Calculated properties

1. surface reaction SiI(ads) → I(ads) + Si(ads) on Cu(111): harmonic transition-state theory on optB88-vdW//rev-vdW-DF2 (remark: the same calculation in rev-vdW-DF2 missed its lab check on barriers; the saddle is mainly another motion than the bond's breaking) log10 of the rate constant of the forward reaction in s⁻¹ at 200 °C 10.4, log10 of the rate constant of the forward reaction in s⁻¹ at 300 °C 10.8, log10 of the rate constant of the forward reaction in s⁻¹ at 400 °C 11.0, 300 °C reverse rate constant per site at unit coverages, log10(k/s⁻¹) 8.2
2. dissociation of adsorbed CH₃CCH₃ into CH₃CCH₂* and H* on Si-terminated t-WSi₂(112) (tetragonal): harmonic transition-state theory on RPBE//rev-vdW-DF2 log10 of the rate constant of the forward reaction in s⁻¹ at 200 °C 7.5, log10 of the rate constant of the forward reaction in s⁻¹ at 300 °C 8.6, log10 of the rate constant of the forward reaction in s⁻¹ at 400 °C 9.4, 300 °C reverse rate constant per site at unit coverages, log10(k/s⁻¹) 2.0
3. the reaction CHC* → CH* + C* on Si-terminated CoSi2(111): harmonic transition-state theory on RPBE//rev-vdW-DF2 log10 of the rate constant of the forward reaction in s⁻¹ at 200 °C -6.7, log10 of the rate constant of the forward reaction in s⁻¹ at 300 °C -3.3, log10 of the rate constant of the forward reaction in s⁻¹ at 400 °C -0.8
4. the reaction AlH2(N(CH3)3)* → AlH(N(CH3)3)* + H* on Co(0001): harmonic transition-state theory on RPBE//rev-vdW-DF2 log10 of the rate constant of the forward reaction in s⁻¹ at 200 °C 13.0, log10 of the rate constant of the forward reaction in s⁻¹ at 300 °C 13.1, log10 of the rate constant of the forward reaction in s⁻¹ at 400 °C 13.1, 300 °C reverse rate constant per site at unit coverages, log10(k/s⁻¹) 11.7
5. cyclo[CH(SiCl₂)CHCHCHCH]* -> cyclo[CH(SiCl)CHCHCHCH]* + Cl* on Si-terminated Mo₃Si(110): harmonic transition-state theory on r2SCAN+rVV10//rev-vdW-DF2 (remark: the same calculation in rev-vdW-DF2 missed its lab check on barriers) log10 of the rate constant of the forward reaction in s⁻¹ at 200 °C 6.4, log10 of the rate constant of the forward reaction in s⁻¹ at 300 °C 7.5, log10 of the rate constant of the forward reaction in s⁻¹ at 400 °C 8.3, 300 °C reverse rate constant per site at unit coverages, log10(k/s⁻¹) 10.3
6. CH₃NCH* + O* → CH₃NC* + OH* step on the (111) surface of Mo: harmonic transition-state theory on r2SCAN+rVV10//rev-vdW-DF2 (remark: the same calculation in rev-vdW-DF2 missed its lab check on barriers) log10(kf/s⁻¹) at 200 °C, per site at unit coverages 4.5, log10(kf/s⁻¹) at 300 °C, per site at unit coverages 5.9, log10(kf/s⁻¹) at 400 °C, per site at unit coverages 6.9, 300 °C reverse rate constant per site at unit coverages, log10(k/s⁻¹) 7.8
7. reaction Ni(cyclo[C(CHCH3)CHCHCHCH])(EtCp)* → Ni(EtCp)* + cyclo[C(CHCH3)CHCHCHCH]* on Ni-terminated δ-Ni2Si(100) (axes b < a < c): harmonic transition-state theory on rev-vdW-DF2 (remark: this method missed its lab check on barriers; the saddle has no imaginary mode on a rigid slab; the barrier may be too low, as DFT didn't follow the whole path) log10 of the rate constant of the forward reaction in s⁻¹ at 200 °C 7.1, log10 of the rate constant of the forward reaction in s⁻¹ at 300 °C 8.1, log10 of the rate constant of the forward reaction in s⁻¹ at 400 °C 8.8, 300 °C reverse rate constant per site at unit coverages, log10(k/s⁻¹) 5.4
8. reaction Al(N(CH3)2)(Cp)* → Al(N(CH3)2)* + (Cp)* on Al-terminated γ-TiAl(110): harmonic transition-state theory on optB88-vdW//rev-vdW-DF2 (remark: the same calculation in rev-vdW-DF2 missed its lab check on barriers) log10 of the rate constant of the forward reaction in s⁻¹ at 200 °C 5.1, log10 of the rate constant of the forward reaction in s⁻¹ at 300 °C 6.6, log10 of the rate constant of the forward reaction in s⁻¹ at 400 °C 7.7, 300 °C reverse rate constant per site at unit coverages, log10(k/s⁻¹) 12.2
9. the reaction Ni(CH3CH(CH3)NCHCHNC(CH3)CH3)* → Ni* + CH3CH(CH3)NCHCHNC(CH3)CH3* on Al/Ni-terminated NiAl(110): harmonic transition-state theory on RPBE//rev-vdW-DF2 (remark: an earlier saddle may be higher; the saddle is mainly another motion than the bond's breaking) log10 of the rate constant of the forward reaction in s⁻¹ at 200 °C 0.4, log10 of the rate constant of the forward reaction in s⁻¹ at 300 °C 2.4, log10 of the rate constant of the forward reaction in s⁻¹ at 400 °C 3.7, 300 °C reverse rate constant per site at unit coverages, log10(k/s⁻¹) 8.9
10. cleavage of chlorine from surface-bound Ta(CH₃)₂Cl, with Ta(CH₃)₂ and Cl both staying adsorbed, on Al₃Ta(110) terminated by aluminum: harmonic transition-state theory on optB88-vdW//rev-vdW-DF2 (remark: the same calculation in rev-vdW-DF2 missed its lab check on barriers) log10 of the rate constant of the forward reaction in s⁻¹ at 200 °C 8.0, log10 of the rate constant of the forward reaction in s⁻¹ at 300 °C 8.9, log10 of the rate constant of the forward reaction in s⁻¹ at 400 °C 9.6, 300 °C reverse rate constant per site at unit coverages, log10(k/s⁻¹) 9.2
11. dissociation of adsorbed CH₃CC into CH₂CC* and H* on Si-terminated t-MoSi₂(112) (tetragonal): harmonic transition-state theory on optB88-vdW//rev-vdW-DF2 (remark: the same calculation in rev-vdW-DF2 missed its lab check on barriers; the surface itself rearranges) log10 of the rate constant of the forward reaction in s⁻¹ at 200 °C -3.8, log10 of the rate constant of the forward reaction in s⁻¹ at 300 °C -0.8, log10 of the rate constant of the forward reaction in s⁻¹ at 400 °C 1.2, 300 °C reverse rate constant per site at unit coverages, log10(k/s⁻¹) 2.1
12. reaction of Ru(acac)2* with H* to form Ru(acac)* and Hacac* on the Ru(101̄1) surface, Hacac: acetylacetone (enol), acac: acetylacetonate: harmonic transition-state theory on RPBE//rev-vdW-DF2 (remark: only an estimate, as no saddle converged) log10(kf/s⁻¹) at 200 °C, per site at unit coverages -2.8, log10(kf/s⁻¹) at 300 °C, per site at unit coverages 0.3, log10(kf/s⁻¹) at 400 °C, per site at unit coverages 2.4